DFT results

[r2SCAN meta-GGA] hafnium tin oxide HfSnO3 (No. 148): volume per atom = 18.0 Å³/atom
[r2SCAN meta-GGA] tungsten iron cobalt phosphide WFe2CoP2 (No. 31): volume per atom = 11.7 Å³/atom
[r2SCAN meta-GGA] yttrium iridium carbide YIrC2 (No. 38): volume per atom = 13.6 Å³/atom
[r2SCAN meta-GGA] zirconium boride Zr7B3 (No. 166): volume per atom = 17.6 Å³/atom
[r2SCAN+U] F5LiMnNa4O (No. 160): volume per atom = 12.3 Å³/atom
[r2SCANh] calcium yttrium oxide CaY2O4 (No. 227): volume per atom = 15.7 Å³/atom
[DFT (PBEsol)] yttrium niobium carbide YNb3C3 (No. 8): volume per atom = 13.6 Å³/atom
[r2SCAN+U] nickel indium gallium oxide Ni2InGaO5 (No. 12): volume per atom = 11.0 Å³/atom